DFT results

r2SCAN-L gives As substituting for P in Cu5AlP (P4/mmm) (1 in 4) a density of electronic states g(E) within roughly 0.4 eV on either side of the Fermi level of 0.309 states/eV per atom.
optB86b-vdW predicts that a Mo_Ir^× center in CuIrMo6 (Pm-3) (supercell of 32 atoms) has a density of electronic states g(E) within roughly 0.4 eV on either side of the Fermi level of 0.948 states/eV per atom.
DFT-HSE06 gives a Ge_Sn center (site 3 of 3) in Sn4Zn3AgCa2 (C222) (sublattice concentration 1/12) a density of electronic states g(E) within roughly 0.4 eV on either side of the Fermi level of 0.200 states/eV per atom.
DFT-PBEsol predicts that Cu3Ti (P6_3/mmc) has a density of electronic states g(E) within roughly 0.4 eV on either side of the Fermi level of 0.928 states/eV per atom.
HISS gives In substituting for Ni in CuAl2-type Ta2Ni (I4/mcm) (1 in 8) a density of electronic states g(E) within roughly 0.4 eV on either side of the Fermi level of 0.609 states/eV per atom.
DFT-HSE06 predicts that a Vac_Ag^× center in Ag2Pd6Ge (P-62m) (supercell of 27 atoms) has a density of electronic states g(E) within roughly 0.4 eV on either side of the Fermi level of 0.314 states/eV per atom.
r2SCAN+rVV10 gives a Vac_Zr^× center in Ti2Zr2HfN5 (Immm) (supercell of 50 atoms) a density of electronic states g(E) within roughly 0.4 eV on either side of the Fermi level of 0.357 states/eV per atom.
DFT-HSE06 gives HfScNbB6 (P-6m2) a density of electronic states g(E) within roughly 0.4 eV on either side of the Fermi level of 0.088 states/eV per atom and a Sc2NbB6–Hf2NbB6 mixing energy (P6/mmm endmembers as reference) of -31.58 meV atom⁻¹.
DFT-PBEsol gives Co3Y2Ge (P6_3/mmc) a density of electronic states g(E) within roughly 0.4 eV on either side of the Fermi level of 1.158 states/eV per atom, an arithmetic mean of the Voigt and Reuss shear moduli of 66.15 GPa, an E_Hill of 171.2 GPa, a C11 of 249.7 GPa, a C12 of 75.68 GPa and a C13 of 90.41 GPa.
DFT-HSE06 gives a Si_i^× center in Si5C (P2/m) (supercell of 24 atoms) a density of electronic states g(E) within roughly 0.4 eV on either side of the Fermi level of 0.043 states/eV per atom.
r2SCAN+SOC predicts that HfTi5C3N3 (P4mm) has a density of electronic states g(E) within roughly 0.4 eV on either side of the Fermi level of 0.315 states/eV per atom.
mBEEF predicts that La2Ni3AgSi4 (P-4m2) has a density of electronic states g(E) within roughly 0.4 eV on either side of the Fermi level of 0.496 states/eV per atom.
DFT-HSE06 predicts that a Se_Te center in Nb3Te (Pm-3n) (12.5% Se-doped) has a density of electronic states g(E) within roughly 0.4 eV on either side of the Fermi level of 0.403 states/eV per atom.
DFT-PBEsol predicts that a K_Ba center in Al4Ba (I4/mmm) (11.1% K-doped) has a density of electronic states g(E) within roughly 0.4 eV on either side of the Fermi level of 0.277 states/eV per atom.
WC gives CoFe7 (P4/mmm) a density of electronic states g(E) within roughly 0.4 eV on either side of the Fermi level of 0.884 states/eV per atom, an electron spin polarization in an energy window around EF of 22.84 % and a maximum site-projected spin moment of 2.365 μ_B.
DFT-HSE06 gives a neutral Au vacancy (next to 4 Au and 2 Sn) in Ca2Au8Sn (P-1) (33-atom cell) a density of electronic states g(E) within roughly 0.4 eV on either side of the Fermi level of 0.277 states/eV per atom.